DFT results

[DFT (PBEsol)] trigonal Pb4Mg2Se5I (P3m1, #156), long dopant–dopant distance (remark: doubtful: the cells may differ in a second way, such as a distortion that only some of them made, so their differences needn't come from the stated change): pair interaction energy E_int (negative values indicate attraction) = 0.492 eV
[DFT (PBEsol)] δ-molybdenum mononitride (P6_3mc, #186), Cr(Mo) (site 1 of 2), 1/16 substitution: substitution energy E_sub = 0.08 eV
[rVV10] trigonal PoSbBr (P3m1, #156), two-dimensional crystal, 2-layer stack (remark: doubtful: the gap is so narrow that the bands may be inverted): effective mass of electrons = 0.29 m₀
[DFT (PBEsol)] tetragonal InLa2MgN (P4/mmm, #123), neutral Vac(Mg), pure-element reservoirs, 30-atom supercell: formation energy E_f = 1.43 eV
[HSE06 hybrid DFT] AlB2-type magnesium diboride (P6/mmm, #191), Ga(B), 1/48 substitution: DOS within ~0.4 eV of EF = 0.184 states/eV per atom
[r2SCAN meta-GGA] Ga2BN3 (Imm2), (100) surface, 4.4 Å film: surface energy γ = 1.80 J m⁻²
[r2SCAN meta-GGA] monoclinic ordered CuBS1.5Se0.5 (C2, #5), Pt(Cu), 1/8 substitution: cell parameter a = 10.40 Å, length of lattice vector b = 5.022 Å, c-axis lattice parameter = 5.192 Å, average nearest-neighbor distance at the 4-coordinate dopant site = 2.371 Å, relative change in mean atomic volume = 0.854 %
[DFT (PBEsol)] LaThPt4Si4 (Cmmm): DOS within ~0.4 eV of EF = 0.579 states/eV per atom, isotropic shear modulus μ (Hill approximation) = 47.50 GPa, isotropic Young's modulus in the Voigt–Reuss–Hill (VRH) scheme = 129.6 GPa, maximum zone-centre vibrational frequency of the computational cell = 401.0 cm-1, alloy formation enthalpy from the I4/mmm parent compounds ThPt2Si2 and LaPt2Si2 = -0.576 meV per atom, isotropic Poisson ratio (VRH) = 0.364
[MACE-MPA-0 (machine-learned potential)] hexagonal Cu4Sc3Si2 (P-62m, #189) (remark: without LO-TO splitting): highest phonon wavenumber at q = 0 (without LO–TO splitting) = 287 cm-1
[r2SCAN meta-GGA] B4AlP3As2 (Imm2): cell parameter a = 3.383 Å, length of lattice vector b = 17.09 Å, c-axis lattice parameter = 4.869 Å, calculated density = 3.691 g/cm3, mean NN distance = 2.024 Å, mean P–neighbor distance (2 nearest neighbors) = 1.988 Å
[DFT-LDA] GeAs2 (germanium diarsenide), neutral Vac(Ge) (site 2 of 2) in a sheet, 48-atom host supercell: electron affinity (EA) = 5.06 eV
[DFT (PBEsol)] rhombohedral Ga2In2BAs5 (R3m, #160): heat of formation = -0.02 eV atom⁻¹
[HSE06 hybrid DFT] monoclinic TiWSiGe3 (C2, #5), (100) slab, 10.5 Å thick film: calculated band-gap energy = 0.00 eV
[BEEF-vdW] monoclinic CuRh5 (C2/m, #12) (remark: doubtful: it includes the strain energy of another functional's geometry): heat of formation = 0.07 eV atom⁻¹
[MS2] tetragonal YVO4 (yttrium orthovanadate) (I4_1/amd, #141): effective mass of electrons = 1.21 m₀
[HISS] monoclinic Tl5LaS4 (C2/m, #12), (100) slab, 16.6 Å thick film: ionization potential = 5.31 eV